Calculated properties

* zincblende gallium antimonide [F-43m]: DFT (PBE) length of lattice vector a 6.217 Å, ρ_calc 5.294 g cm⁻³, average nearest-neighbor distance 2.692 Å; vs measured: a = 6.096 Å (zincblende, 298 K), density 5610 kg/m³ (zincblende, 298 K)
* Ti2MnCo [P4/mmm]: DFT (PBEsol) length of lattice vector a 2.934 Å, lattice parameter c 5.841 Å, ρ_calc 6.925 g cm⁻³, average nearest-neighbor distance 2.527 Å
* ordered Zr0.25Ti0.75O2 [Cmmm]: DFT (PBEsol) length of lattice vector a 6.553 Å, b 6.609 Å, lattice parameter c 6.045 Å, ρ_calc 4.603 g cm⁻³, average nearest-neighbor distance 1.959 Å
* LiLa3MnO7 [P21/m]: PBE+U length of lattice vector a 5.557 Å, b 5.434 Å, lattice parameter c 10.51 Å, interaxial angle β in the conventional cell 105.3 deg
* In2GaAlO6 [P-6m2], +2.25% uniaxial strain along [0001]: DFT (PBEsol) length of lattice vector a 3.272 Å, lattice parameter c 12.25 Å, ρ_calc 6.173 g cm⁻³, average nearest-neighbor distance 1.976 Å, min. Al–1NN distance 1.889 Å, longest Al–neighbour distance in the first coordination sphere 1.905 Å
* D023 Pd3Tl, (110)-plane biaxial strain: +0.5%: DFT (PBEsol) length of lattice vector a 4.100 Å, lattice parameter c 15.41 Å, ρ_calc 13.43 g cm⁻³, average nearest-neighbor distance 2.808 Å, min. Pd–1NN distance 2.804 Å, longest Pd–neighbour distance in the first coordination sphere 2.915 Å; vs measured: unstrained Pd3Tl (D023, I4/mmm): a = 4.117, c = 15.274 Å
* Cu2ZnSnS4 [I-4], +1% biaxial strain in the (001) plane: DFT (PBEsol) length of lattice vector a 5.436 Å, lattice parameter c 10.63 Å, ρ_calc 4.646 g cm⁻³, average nearest-neighbor distance 2.312 Å, min. Cu–1NN distance 2.286 Å, longest Cu–neighbour distance in the first coordination sphere 2.288 Å; vs measured: unstrained Cu2ZnSnS4 (I-4): density 4.404 g/cm³ (single crystal); unstrained Cu2ZnSnS4 (kesterite, I-4): a = 5.424, c = 10.861 Å
* cinnabar mercuric telluride: DFT (PBEsol) length of lattice vector a 4.512 Å, lattice parameter c 10.16 Å, ρ_calc 9.124 g cm⁻³, average nearest-neighbor distance 2.745 Å, min. Hg–1NN distance 2.745 Å, longest Hg–neighbour distance in the first coordination sphere 3.099 Å; vs measured: HgTe (F-43m): density 8.17 g/cm³
* ordered Hf0.5Ti0.5O2 [Pmn21], uniaxial strain ∥ [010]: +1.5%: DFT (PBEsol) length of lattice vector a 3.888 Å, b 6.301 Å, lattice parameter c 9.091 Å, ρ_calc 4.330 g cm⁻³, average nearest-neighbor distance 1.885 Å, min. Hf–1NN distance 1.951 Å; vs measured: unstrained Hf0.5Ti0.5O2 (Pbcn): density 7.21 g/cm³
* LiBaGaF6 [P312]: DFT (PBE) length of lattice vector a 5.325 Å, lattice parameter c 5.591 Å, ρ_calc 3.966 g cm⁻³, average nearest-neighbor distance 2.026 Å
* TaP [P-6m2]: DFT (PBE) length of lattice vector a 3.321 Å, lattice parameter c 3.335 Å, ρ_calc 11.05 g cm⁻³, average nearest-neighbor distance 2.541 Å, min. P–1NN distance 2.541 Å, longest P–neighbour distance in the first coordination sphere 2.541 Å; vs measured: TaP (I41md): density 11.143 g/cm³ (X-ray)
* Li2SrTaNbO7 [I4mm], uniaxial strain ∥ [001]: -2%: DFT (PBEsol) length of lattice vector a 3.959 Å, lattice parameter c 17.72 Å, ρ_calc 5.828 g cm⁻³, average nearest-neighbor distance 2.024 Å, min. Li–1NN distance 2.039 Å, longest Li–neighbour distance in the first coordination sphere 2.040 Å